Crystal, Space group, System, Functional, Result
Ca2MgAsSb(100), "Cmc21, no. 36", 6.6 Å thin film, PBEsol, EA 3.58 eV
ScGaAl4N6, "P3m1, no. 156", "substitutional O impurity at the N site (O_{N}) (site 2 of 6), 1-in-24 replacement", B1WC, calculated max. energy gap near E_F 3.076 eV; calculated HOMO-LUMO gap 0.609 eV; total magnetic moment per cell 1 μ_B; largest atomic spin magnetic moment 0.164 μ_B
ZnAl2O4 spinel, Fd-3m, "Rh substituting for Zn, 1 in 8", HSE06, calculated max. energy gap near E_F 3.950 eV; calculated HOMO-LUMO gap 3.950 eV; total magnetic moment per cell 3 μ_B; largest atomic spin magnetic moment 2.296 μ_B
ZrAgAl(110), "Cmcm, no. 63", 9.1 Å thin film, LDA, mean density of states in a window of roughly ±0.2 eV centred on E_F 0.803 states/eV per atom